DFT results

IGZO (space group R3m), point defect Sr_In, ordered host, 1×10²⁰ defects per cm³ in charge state -1, excluding free-carrier scattering; PBEsol (partly with r²SCAN force constants) + T-matrix and Boltzmann transport (remark: the same calculation in r2SCAN missed its lab check on dopants that give free carriers; the defect's scattering is probably a little low; the real, disordered material conducts heat much less well); lattice thermal conductivity at 300 K (perpendicular to c) 24.0 W/(m K); lattice thermal conductivity at 300 K (along c) 15.9 W/(m K)